When diffusion of the interstitial N along the Σ3 (111)[1-10] symmetric tilt grain boundary in CsCl-type RuAl is calculated with r²SCAN (remark: not checked against measurements), the migration barrier along [1$\bar{1}$0] is 1.18 eV, the migration barrier along [11$\bar{2}$] is 1.18 eV, the minimum migration barrier over directions, relative to the bulk value is -0.79 eV and the migration barrier in the easiest direction minus the bulk's, plus the segregation energy is -0.54 eV.
We ran PBEsol Born charges on the cell's unreacted N-H bonds (23, held in place) around the step N-H* + SiH2I2 → N-SiH2I* + HI on (0001)-oriented β-Si$_3$N$_4$ with 6.0 NH$_2$ and 6.0 NH surface species per nm² (A$_{cell}$ = 1.5 nm²) (remark: not checked against measurements; the product may have lower forms; rough, from few k-points) and found that its total IR int. of their str. modes (after step, out-of-plane E-field) is 209 km/mol.